First-principles data

AlScZnMgS5 (P3m1); r2SCAN meta-GGA; formation energy per atom: -1.49 eV per atom
TiAlScO5 (Pnma); r2SCAN meta-GGA; ρ: 3.67 g/cc; ΔE vs. competing phases: 41 meV atom⁻¹; cohesive energy: 6.76 eV per atom
Sr2LaScO5 (P4/mmm); r2SCAN meta-GGA; magnetic moment per atom: 0.00 μB/atom
Cu3Au-type PbPd3; r2SCAN meta-GGA; ρ: 12.96 g/cc; ΔE vs. competing phases: -64 meV atom⁻¹; cohesive energy: 4.10 eV per atom; DOS at EF: 0.17 per eV per atom; vs expt.: density 13.32 g/cm³ (zvyagintsevite)
Co3Mn2 (R-3m); r2SCAN meta-GGA; magnetic moment per atom: 2.47 μB/atom
chalcopyrite AgInS2 (I-42d); the RPA on two polymorphs; RPA correction to the energy relative to the starting structure: 0.0 meV atom⁻¹; energy above the starting polymorph (RPA): 0.0 meV atom⁻¹
Ni6Fe6Th (P4/nmm); r2SCAN meta-GGA; magnetic moment per atom: 1.53 μB/atom
Ga4Fe4MnCd3S16 (P-42m); r2SCAN meta-GGA; formation energy per atom: -0.72 eV per atom